amorphous oxide with a metal composition of In:Ga:Zn = 5:1:3, Zn atom (bonded to 4 O; 3.39 Å from the defect) at an O vacancy (charge 0; the missing O was bonded to 1 Ga and 2 Zn; nearest metals Ga at 1.6 Å, Zn at 1.7 Å, Zn at 1.7 Å, Zn at 3.0 Å and Zn at 3.2 Å)
functional: LAK on r2SCAN geometries
remark: such values missed their lab check; a learned potential made the glass
C_Q (e²qQ/h) of ⁶⁷Zn: 13.9 MHz

a-Si3N4, one Ne atom, most favorable site in one cell, center to nearest glass atom 2.69 Å before insertion, shortest contact after insertion 2.72 Å for Ne–N
functional: r2SCAN+rVV10
remark: not checked against measurements; a learned potential made the glass
ΔE_sol (free gas → dissolved state, negative if exothermic): 0.07 eV
ZPE correction to the solution energy: 0.03 eV

gas-phase abstraction reaction of H atoms with Zn(C2H5)2 to give Zn(C2H4)(C2H5) and H2
functional: CCSD(T)//ωB97X-D3(BJ)
remark: the same calculation in ωB97M-V missed its lab check on activation energies; its basis overbinds saddles with such heavy atoms, so the barrier is probably too low
enthalpy of the doublet transition state relative to the separated reactants at 298 K: 26.4 kJ mol⁻¹

gaseous AsH2(NMe2)⁻, doublet, anion of: (dimethylamino)arsine
functional: ωB97X-D3(BJ)
remark: the ion is at best metastable
net Hirshfeld charge on the As atom: -0.30 e
partial charge (Hirshfeld) per terminal H on the central As: -0.06 e
NMe₂ fragment Hirshfeld charge: -0.57 e
Hirshfeld spin population on the As atom: 0.62
Hirshfeld spin population ρ_spin of each single-atom H substituent on the central As: 0.02
Hirshfeld spin pop. on NMe2: 0.34